KAlF4 in P4/mbm; r2SCAN+U ΔSCF, scaled to measurement; absorption energy E_abs of the lowest Eu²⁺ 4f→5d transition: 3.32 eV; Eu²⁺ 5d–4f emission energy: 2.98 eV